| Crystal | Case | Method | Remark | Bader charge on As in the ground state [e] | Bader charge on core-ionised As, counting the hole's positive charge [e] |
|---|---|---|---|---|---|
| bare GaAs (110) substrate | surface As atom (bonded to 3 Ga, and to Zn of the adsorbate; 0.2 Å below the adsorbate-free surface's top heavy atom) beside reacted ZnEt2 (split into C2H5Zn (on As) and C2H5 (on Ga)), coverage 0.74 per nm² | r2SCAN on r2SCAN+rVV10 geometries | other products may be lower | -0.75 | -0.78 |